We ran r2SCAN+rVV10//rev-vdW-DF2 on the reaction 4 RhSi(s) + RhCp(CO)2(g) → Rh5Si3(s) + SiO2(s) + 23/4 C(s) + 5/4 CH4(g) (remark: this method missed its lab check, putting depositions too far uphill) and found that its reaction energy without zero-point or thermal corrections is -8.40 eV, its Gibbs free energy of reaction at 200 °C and 1 bar partial pressure of each gas is -7.97 eV, its Gibbs free energy of reaction at 300 °C and 1 bar partial pressure of each gas is -7.89 eV and its Gibbs free energy of reaction at 400 °C and 1 bar partial pressure of each gas is -7.79 eV.
When the gas-phase dissociative ionization e⁻ + Nb(NtBu)H → NbH⁺ + NtBu + 2 e⁻ is calculated with r2SCAN-D4//ωB97X-D3(BJ) (remark: not checked against measurements), the thermodynamic threshold (T = 0 K) is 12.51 eV.
We ran ωB97X-D3(BJ) on gaseous MoOBr2⁺ (doublet, cation of: dibromooxomolybdenum) and found that its harm. freq. (mode 1/6, ascending) is 70 cm⁻¹, its harm. freq. (mode 2/6, ascending) is 146 cm⁻¹, its harm. freq. (mode 3/6, ascending) is 226 cm⁻¹, its harm. freq. (mode 4/6, ascending) is 332 cm⁻¹, its harm. freq. (mode 5/6, ascending) is 406 cm⁻¹ and its harm. freq. (mode 6/6, ascending) is 1159 cm⁻¹.
We ran r²SCAN on an In atom (bonded to 4 O; to 5 O without the defect; 2.61 Å from the defect) at an O vacancy (charge 0; the missing O was bonded to 2 In and 1 Ga; nearest metals Ga at 1.6 Å, In at 2.2 Å, In at 2.6 Å, Ga at 3.0 Å and In at 3.6 Å) in amorphous In-Ga oxide (In:Ga = 3:1) (remark: not checked against measurements; a learned potential made the glass; with the core hole its sign may differ) and found that its initial-state In 1s core-level shift (CLS) from the mean In binding energy in the defect-free film is 0.23 eV and its initial-state chemical shift of the In 1s XPS binding energy from the same atom's defect-free value is -0.15 eV.
When Co lattice-matched in-plane to an Ir(110) substrate is calculated with RPBE (remark: the same calculation in r2SCAN+rVV10 missed its lab check on wetting; two layers have merged into one denser, buckled layer), the differential formation energy per atom of monolayer 3 (reference: unstrained bulk metal) is -0.06 eV.
We ran r²SCAN on an In atom (bonded to 6 O; 2.72 Å from the defect) at interstitial H (charge -1; as a hydroxyl; nearest metals Zn at 2.4 Å, Zn at 2.4 Å, In at 2.7 Å, In at 2.7 Å and Ga at 2.7 Å) in amorphous In-Ga-Zn oxide (In:Ga:Zn = 5:1:3) (remark: such values missed their lab check, which had only other elements; a learned potential made the glass; it may ionize in a larger cell; metals trap two of the electrons, and in HSE06 such forms are almost never as stable as charge +1) and found that its ¹¹⁵In C_Q is 140 MHz and its EFG asymmetry parameter η is 0.23.
When the reaction CHCHCHCHCH* + O* → CHCHCHCHC* + OH* on the Ru(10-11) surface is calculated with harmonic transition-state theory on optB88-vdW//rev-vdW-DF2 (remark: the same calculation in rev-vdW-DF2 missed its lab check on barriers), the log10 of the forward reaction rate per site in s⁻¹ at unit coverages and 200 °C is 0.9, the log10 of the forward reaction rate per site in s⁻¹ at unit coverages and 300 °C is 3.0, the log10 of the forward reaction rate per site in s⁻¹ at unit coverages and 400 °C is 4.6 and the log10 of the reverse rate constant in s⁻¹ at 300 °C, per site at unit coverages is 2.4.
When an F atom (bonded to Al of the surface) of reacted CF (split into C (on Al and Ni) and F (on Al)) on bare NiAl(110) (coverage 1.08 per nm²) is calculated with PBEsol ΔSCF on r2SCAN+rVV10 geometries (remark: not checked against measurements; other products may be lower), the F 1s BE shift (after adding the work function of the surface without adsorbates, reference: F attached to H in HF vapor) is -6.05 eV.